Calculated properties

Task: estimate the r2SCAN result for an O atom (bonded to 3 In; 3.92 Å from the defect) at an O vacancy holding one H (charge +1; as H on metal; the missing O was bonded to 1 In, 1 Ga and 2 Zn; nearest metals Ga at 1.9 Å, Zn at 2.1 Å, Zn at 2.5 Å, In at 2.6 Å and Ga at 3.5 Å) in a-InGaZnO4 obtained at a quenching rate of 3 K ps⁻¹ (remark: not checked against measurements; a learned potential made the glass; without the cell's charged background, about 0.2 eV higher per unit of positive charge; with the core hole its sign may differ).
Answer: initial-state O 1s binding-energy shift (relative to its element's mean in the defect-free film) -0.55 eV and initial-state O 1s binding-energy shift (relative to the same atom without the defect) 0.02 eV

Task: estimate the ωB97M-V//r2SCAN+rVV10 with a CCSD(T) cluster correction result for the etch step (*O)3Si(OH) + FNO(g) → (*O)3SiF + OH(NO)(g) (FNO replacing OH) on silanol-terminated alpha-cristobalite SiO2 (101) surface, 4.9 OH nm⁻², all single silanols (periodic surface cell, 1.63 nm² in area) (remark: not checked against measurements).
Answer: adsorption energy before reaction (negative if bound) -0.45 eV, reaction energy (from the separated reactants to the separated products) -0.49 eV, reaction energy (from the separated reactants to the adsorbed products, before desorption) -0.88 eV and desorption energy of the gaseous product 0.39 eV